{"formula": "ThOTe", "sg": "P4/nmm", "xc": "LDA", "magnetic moment [μB per atom]": 0.00}